Computed values

When tetragonal LaMg2Si2 (#123) is calculated with r2SCAN meta-GGA, the atomic volume is 21.7 Å³/atom.